DFT results

Crystal	Symmetry	System	Functional	Remark	Result
InGaZnO4 (amorphous, low density, 5.24 g/cm³)	-	O atom (bonded to 1 Ga and 2 Zn; 2.99 Å from the defect) at an O vacancy holding one H (charge +1; as H on metal; the missing O was bonded to 1 In, 1 Ga and 1 Zn; nearest metals Ga at 1.5 Å, Zn at 2.4 Å, In at 3.3 Å, Zn at 3.4 Å and Zn at 3.4 Å)	DFT (r2SCAN)	such values missed their lab check; a learned potential made the glass	NQCC C_Q for ¹⁷O 4.77 MHz; EFG tensor asymmetry 0.37
Ru	P6_3/mmc, #194	step running along the [-12-10] direction on the (10-10) facet, unreconstructed, terrace ending in a close pair of planes, one layer high, from the vicinal (40-41) surface with terraces 16.9 Å wide, second lowest-energy edge termination in PBEsol, whose least coordinated atom is Ru with 6 neighbours	r2SCAN+rVV10 on rescaled PBEsol geometries	run without spin, though a magnetic state lies lower; such dipoles came out smaller than the few measured ones	electric dipole moment of one repeat length of step (positive for work function change ΔΦ < 0) 0.313 D
SiH2I2 adsorbate on the (101) surface of α-cristobalite SiO2 bearing 2.4 Me3SiO– and 2.4 OH groups per nm²	-	coverage 0.61 per nm², intact	ωB97M-V//r2SCAN+rVV10	not checked against measurements; one of several forms of this termination	adsorption energy (negative if bound) -0.56 eV
Si(100)-(2×1), with one OH and one H on each dimer, and every OH on the same side of the row	-	Hf atom (bonded to 4 Br, and to O of the surface) of intact adsorbed HfBr4, coverage 0.85 per nm²	r2SCAN on r2SCAN+rVV10 geometries	less sure, as electrons probably drifted into a level that the hole pulls down	final-state Bader charge of Hf, including the core-hole charge 2.13 e; increase in the adsorbate's Bader electron population with the core hole (an overestimate of the charge transfer) 0.25
fluorinated monoclinic HfO2(001) with 7.6 × 10¹⁴ bridging F atoms/cm²	-	O atom (bonded to Mo, and to Hf of the surface) of intact adsorbed MoO2Cl2, coverage 0.95 per nm²	r2SCAN ΔSCF on r2SCAN+rVV10 geometries	not checked against measurements; one of several forms of this termination; the surface is metastable, as it has a lower form; partly dissociated, with a bond stretched by over 18%	ΔBE(O 1s) vs. O bonded to Mo in MoO2Cl2(g) -1.49 eV; initial-state O 1s chemical shift referenced to Mo-bonded O in the free MoO2Cl2 molecule -0.08 eV; final-state effect on the O 1s core-electron binding energy shift from O bonded to Mo in gaseous MoO2Cl2 -1.41 eV